First-principles data

DFT-r2SCAN run on tetragonal Ir₃CuAl₄ (P4/mmm, #123) finished: V/N = 13.3 Å3/atom